hexagonal ordered SrAgP0.5As0.5 (P-6m2), pressurized to 2 GPa
functional: HSE06 hybrid DFT
softest optical mode frequency at q = 0 (negative if unstable): 65.17 1/cm

SnGe3Si6 (I-4m2), -3% uniaxial strain along [110]
functional: DFT (PBEsol)
softest optical mode frequency at q = 0 (negative if unstable): 61.08 1/cm

tetragonal HfZr2Ni (P4/mmm)
functional: DFT (PBEsol)
softest optical mode frequency at q = 0 (negative if unstable): 99.53 1/cm

orthorhombic Ta3W4Ru (Pmm2)
functional: PET-OMAD-S (machine-learned potential)
softest optical mode frequency at q = 0 (negative if unstable): 96.04 1/cm